Simulation summary

Calculations on Cs2Cd(SeO3)2 (space group R-3m) (at 300 K) with r²SCAN yield a 100 × F_cubic/F_harmonic at classical thermal displacements of 18, a % of heat-carrying phonon scattering from 4ph processes of 16 and a coherence contribution to lattice thermal conductivity in percent of 16.